DFT results

We ran PBE0-D3(BJ)//ωB97X-D3(BJ) on the gas-phase dissociative electron attachment e⁻ + Zr(NCO)(OMe)3 → Zr(NCO)(OMe)2 + OCH3⁻ (remark: not checked against measurements) and found that its thermodynamic energy threshold E_thr at 0 K is 3.35 eV.

When CoSn-type NiIn (DFT-r2SCAN optimised crystal structure) is calculated with r²SCAN+SOC + Boltzmann transport with a constant mean free path (remark: not checked against measurements), the Δρ⊥/ρ0 (orbital, averaged over three axes, Bλ = 100 T·nm) is 0.76 %, the Δρ⊥/ρ0 (orbital, averaged over three axes, Bλ = 1000 T·nm) is 20 %, the longitudinal Lorentz-force magnetoresistance Δρ/ρ0 (three-axis mean, B × mean free path = 100 T nm) is 0.40 % and the longitudinal Lorentz-force magnetoresistance Δρ/ρ0 (three-axis mean, B × mean free path = 1000 T nm) is 10 %.

We ran r2SCAN meta-GGA on an O vacancy plus added NH near the interface between amorphous HfO2 and the amorphous InGa3Zn2O8 beneath it (0.2 Å from interface 1 on the amorphous HfO2 side) (remark: one site in one model; the glass itself may hold the carrier; the passivant doesn't stay bonded at the defect; includes a wider rearrangement of the stack; the same calculation in HSE06 missed its lab check) and found that its (+3/0) charge transition level above the a-InGa3Zn2O8 VBM is 1.69 eV.

We ran r²SCAN+rVV10 on one Mo atom on free-standing graphene with a six-atom hole (one ring) whose 6 rim atoms each carry one F (where it lands, in a periodic sheet of 72 atoms) and found that its φ on the metal-atom side is 3.76 eV.

We ran ωB97M-V/SMD//B3LYP-D4 with 12 explicit outer waters plus a DLPNO-CCSD(T) correction found without them on the aqueous equilibrium [Ga(H2O)6]³⁺ + CHN4⁻ ⇌ [Ga(CHN4)(H2O)5]²⁺ + H2O (ligand, in any protonation state: tetrazolate) (remark: the same calculation in ωB97M-V/SMD missed its lab check; the method's mean absolute error on like measurements is 2.3 log units) and found that its log10 of the association constant at 25 °C is 4.4.

We ran transition-state theory on r²SCAN+rVV10 on the reaction [C5H7O2]* + Mo(NtBu)2(NMe2)2 → NMe2* + [C5H7O2]Mo(NtBu)2(NMe2) (Mo(NtBu)2(NMe2)2 = bis(tert-butylimido)bis(dimethylamido)molybdenum) at a full inhibitor layer of acetylacetone (enol) (bound by Hacac + NH2* → C5H7O2* + NH3; 3.4 per nm²), less one molecule per cell, on amorphous Si3N4 with 4.3 NH2 and 4.3 NH per nm² (1.16 nm² cell, gas at 10 Pa) (remark: not checked against measurements; crowded by its periodic images; from a constrained structure, not a true saddle; its edge-sharing tetrahedra may be unusually reactive; one patch of a glass that a learned potential made; the slab has a lower form; with estimated vibrations) and found that its log10 of the frequency factor for reaction of the adsorbed molecule in s⁻¹ at 250 °C is 10.7 and its log10 of the rate constant from the adsorbed state in s⁻¹ at 250 °C is -32.1.

When a •N≡Ga3 center near the interface of Al2SiO5 on GaN(0001) (1.1 Å into the GaN from interface 2, the N face, (000-1), of GaN against Al2SiO5, total charge +1, reaction: among the atoms of N-H + H on an anion, a step that breaks N-H, Al-O, O-H, O-Al, Al-O and Al-O and forms N-H, Al-O, O-Al, Al-O, O-Al and O-H) is calculated with HISS + transition-state theory with a kT/h prefactor (remark: one path at one site in one model; a more direct path may be much lower; an end point may not be fully relaxed; more than one step, with one saddle converged; not checked against measurements), the log10(k_rev/s⁻¹) with zero-point energy correction at 125 °C is -19.9 and the log10(k_rev/s⁻¹) with zero-point energy correction at 400 °C is -6.2.

We ran DLPNO-CCSD(T)/CBS//B3LYP-D4 plus ωB97M-V/SMD solvation on HF2⁻-induced Si–O scission of Si(NH2)(OH)2-OSiH3 (SiON cluster model) in water (extra explicit waters: 3, etchant: 1 M, mechanism: associative) (remark: this method missed its lab check; the change with temperature is unreliable; probably overstates the barrier, as another protonated group would leave first) and found that its log10 of the Eyring rate constant per bond (s⁻¹) at 80 °C and 1 M etchant is 3.5.

We ran r²SCAN+rVV10 on the reaction Al-N + H2O → Al-OH + H-N of one molecule with one Al-N bond in amorphous Al3O3N (at one 1.87 Å bond picked for a low transition state, with the attacked Al bonded to 2 O and 2 N, and the leaving N to 4 Al at angles of 82°, 110° and 156° to the bond, in the product) (remark: a learned potential made the glass; other bonds change too) and found that its Al(attacked)–N(leaving) distance is 2.51 Å, its separation between the Al under attack and the incoming molecule's O is 1.86 Å, its distance between the attacking molecule's oxygen and the transferring hydrogen is 2.04 Å and its distance between the leaving-group nitrogen and the transferring hydrogen is 1.02 Å.

We ran transition-state theory on optB88-vdW//r²SCAN+rVV10 on the reaction O-H* + HfCl4 → O-HfCl3* + HCl at a full inhibitor layer of acetic acid (bound by AcOH + OH* → C2H3O2* + H2O; 3.4 per nm²), less one molecule per cell, on amorphous WO3, OH coverage 4.1 nm⁻² (native WOx model) (1.46 nm² surface unit cell, gas-phase pressure of 10 Pa) (remark: not checked against measurements; a structure isn't fully relaxed; one patch of a glass that a learned potential made; with estimated vibrations) and found that its Arrhenius activation energy Ea with the adsorbed state as initial state, T = 250 °C is 0.85 eV and its log10 of the rate constant from the adsorbed state in s⁻¹ at 250 °C is 5.0.

When a single copper solute atom on a substitutional site 3.9 Å below the (100) surface of palladium is calculated with BEEF-vdW on rescaled rev-vdW-DF2 geometries (remark: the same calculation in rev-vdW-DF2 missed its lab check on pure metals), the formation energy of substitutional Cu on the Pd site (referenced to the elemental solids) is -0.28 eV.

When the reaction 9 NiSi2(s) + Ni(CH2CHCH2)Cp(g) → 10 NiSi(s) + 8 SiC(s) + 5 H2(g) is calculated with optB88-vdW//rev-vdW-DF2 (remark: this method missed its lab check, putting depositions too far uphill), the reaction energy without zero-point or thermal corrections is -7.92 eV, the reaction Gibbs energy at 200 °C with all gaseous species at partial pressures of 1 bar is -10.39 eV, the reaction Gibbs energy at 300 °C with all gaseous species at partial pressures of 1 bar is -10.69 eV and the reaction Gibbs energy at 400 °C with all gaseous species at partial pressures of 1 bar is -10.99 eV.

We ran HSE06 on r²SCAN+rVV10 geometries on tetragonal BaTiO3 with Nb replacing Ti at the 180° domain wall on (100) (epitaxially strained to SrTiO3 (a and b fixed), charge state q = +1, defect at fractional coordinates (0.5, 0.5, 0.5) of the non-polar parent cell, one defect per 65 Å² of wall, planar wall motion) (remark: not checked against measurements; may not be converged with the cell's length) and found that its energy barrier for moving the defect-free domain wall over the same wall area is 0.413 eV.

We ran PBE0-D3(BJ)//ωB97X-D3(BJ) on gaseous IrI (name: iridium monoiodide) (remark: the singlet is spin-contaminated, so the true gap is probably about twice this) and found that its ΔE_elec(singlet − triplet) is 0.33 eV.

When the etch step (*O)3Si(OCH3) + H2O(g) → (*O)2Si(OCH3)(OH) + *OH (H2O breaking the Si-O back bond) on (101) surface of α-cristobalite SiO2 with a single-silanol density of 4.9 nm⁻² (cell area 1.63 nm²) is calculated with HSE06-D3(BJ)//r²SCAN+rVV10 (remark: not checked against measurements), the adsorption energy of the pre-reaction complex (negative if exothermic) is -0.69 eV, the reaction energy ΔEr (product relative to isolated reactants) is 0.66 eV and the ΔEr for the best of the sites examined (separated reactants to product) is -0.08 eV.

When S on Si's site in CoSi2 (Fm-3m) is calculated with RPBE (remark: not checked against measurements), the defect formation energy relative to the lowest-energy S site at the Co-rich limit where a native defect becomes spontaneous is 0.00 eV, the defect formation energy relative to the lowest-energy S site at the Si-rich limit where a native defect becomes spontaneous is 0.69 eV and the formation energy relative to the most stable S site, at the midpoint of the chemical potential range is 0.01 eV.

We ran r²SCAN + T-matrix and Boltzmann transport on Mg_Zr in monoclinic zirconium dioxide (P21/c, no. 14) (defect charge -2, excluding free-carrier scattering, n_def = 1×10²⁰ cm⁻³, cell with a < b < c) (remark: this method missed its lab check on dopants that give free carriers; the defect's scattering is probably a little low; the host's anharmonic force constants fit less well than usual) and found that its a-axis phonon thermal conductivity at 300 K is 9.02 W/(m K), its lattice thermal conductivity along the b axis at 300 K is 10.5 W/(m K) and its lattice thermal conductivity κL along c* at 300 K is 8.16 W/(m K).

We ran r²SCAN with HSE06 band edges on C_i in alpha-aluminium fluoride (R-3c, no. 167) (remark: a lower state may be missing; an unsure finite-size correction; the host's gap may be too narrow) and found that its charge-state transition level (2+/+) referenced to the VBM is 3.91 eV and its charge-state transition level (2+/+) under the CBM is 6.61 eV.

When Sb_Sn in rutile tin dioxide (P42/mnm, no. 136) (chemical potentials referenced to the elemental phases) is calculated with r²SCAN with HSE06 band edges (remark: not checked against measurements), the formation energy with the Fermi level at midgap is -0.24 eV and the equilibrium charge state for a mid-gap Fermi level is 1 e.

We ran transition-state theory with Eckart tunneling on r²SCAN-D4//ωB97X-D3(BJ) on the gas-phase reaction MoO2Br2 + SiH3OH → MoO2(OSiH3)Br + HBr (second reactant: a molecular model of a lone silanol, in its smallest model; surface modeled: silica) (remark: not checked against measurements) and found that its log10(k∞/cm³ molecule⁻¹ s⁻¹) at 100 °C is -18.8, its log10(k∞/cm³ molecule⁻¹ s⁻¹) at 200 °C is -17.9, its log10(k∞/cm³ molecule⁻¹ s⁻¹) at 300 °C is -17.4 and its log10(k∞/cm³ molecule⁻¹ s⁻¹) at 400 °C is -16.9.

We ran LAK on r²SCAN geometries on an O atom (bonded to 1 In, 1 Ga and 2 Zn at 1.85 to 2.19 Å) in amorphous InGaZnO_x (In/Ga/Zn molar ratio 2/1/2) (quenched, defect-free, sample ID 4) (remark: such values missed their lab check; a learned potential made the glass) and found that its nuclear quadrupole coupling constant C_Q of ¹⁷O is 2.67 MHz.

When the etch step *AlF + *F → AlF2(g) (the Al is an adatom, and takes F from the terrace) on RuAl(110) with 9.0 F per nm² on its terrace (1.00 nm² cell) is calculated with transition-state theory on rev-vdW-DF2//r²SCAN+rVV10 (remark: not checked against measurements; its electronic state is in doubt; r2SCAN+rVV10's magnetism here may be an artefact; the products lie above the transition state), the log10 of the first-order rate constant for the step from the initial state, in s⁻¹, at 25 °C is 11.6, the log10 of the first-order rate constant for the step from the initial state, in s⁻¹, at 250 °C is 12.1 and the log10 of the first-order rate constant for the step from the initial state, in s⁻¹, at 600 °C is 12.3.

When the Sb_Si–H_i complex in zinc-blende SiGe (ordered-alloy cell, spin magnetization 0 μB with defect charge +2 and 1 μB with defect charge +1, defect charge +1 taken in a metastable atomic arrangement) is calculated with HSE06 + one-dimensional multiphonon theory (remark: one charge is never the lowest (negative U); the pair isn't bound at some charges; from an extrapolated curve; other routes probably dominate; such values missed their lab check badly, and real capture can be far faster), the σn(T = 300 K) for direct multiphonon capture of an electron at a defect of charge +2 is 2e-20 cm², the σn(T = 150 K) for direct multiphonon capture of an electron at a defect of charge +2 is 6.2e-23 cm², the σn(T = 450 K) for direct multiphonon capture of an electron at a defect of charge +2 is 8.7e-19 cm², the direct multiphonon rate coefficient for electron capture at T = 300 K into the defect with initial charge q = +2 is 4e-13 cm³/s and the apparent activation energy for thermally activated electron capture, from σn(T) near 300 K, capture at charge +2 is 0.24 eV.

We ran ωB97X-D3(BJ) on gaseous FCN⁻ (doublet, anion of: cyanogen fluoride) and found that its ω_1 (harmonic, 3 modes in ascending order) is 257 cm^-1, its ω_2 (harmonic, 3 modes in ascending order) is 554 cm^-1 and its ω_3 (harmonic, 3 modes in ascending order) is 1935 cm^-1.